PBEsol gives Sc₃In₂AlN₆ in #156 ((0001) biaxial strain, ε = -0.75%) a V/N of 11.0 Å³/atom.
PBE+D3(BJ) predicts that PtSeTe in #156 has a bulk modulus B of 75 GPa.
PW91 predicts that S2MoO9 in Cmmm has a density of electronic states g(E) within roughly 0.4 eV on either side of the Fermi level of 0.299 states/eV per atom.
PBEsol predicts that ZrTiO₄ in #115 has a V/N of 10.4 Å³/atom.
PBE gives ThCr2Si2-type PrCo2Si2 in I4/mmm a V/N of 15.3 Å³/atom.
TPSS predicts that Ga₂InAlP₄ in #156 (P3m1-type order, 10% pairs of dissimilar atoms) (remark: doubtful: it includes the strain energy of another functional's geometry) has a heat of formation of -0.38 eV per atom.
PBE predicts that Sb₃Al₃P₅As in #25 has a heat of formation of -0.01 eV per atom.
PET-OMAD-S (machine-learned potential) gives a two-dimensional (2D) nanosheet of Hf₄TiSe₁₀ (+1% in-plane biaxial strain) an E_strain of 1.647 meV per atom and a mean in-plane stress (σxx + σyy)/2 (negative in compression) of 0.673 N/m.
optB86b-vdW gives W4As3Te2I3 in Pm (on the lattice of W4As3Te2Br3) a density of electronic states g(E) within roughly 0.4 eV on either side of the Fermi level of 0.499 states/eV per atom.
PBE gives SnSiO4 in P63 (-3% biaxial strain in the (0001) plane) an a-axis length of 5.223 Å, a cell parameter along the c axis of 9.569 Å, a volumetric mass density of 3.096 g/cm3, a mean nearest-neighbor separation of 1.687 Å, a shortest bond length from O to its first coordination sphere of 1.626 Å and a longest O bond length in the first coordination shell of 1.648 Å.
PET-OMAD-S (machine-learned potential) predicts that SiGe7 in Cm (-2% biaxial strain in the (010) plane) has a V/N of 21.8 Å³/atom.
PBE+D3(BJ) predicts that Hf3ReS8 in P-6m2 (at 1.5 GPa) has a V/N of 19.7 Å³/atom.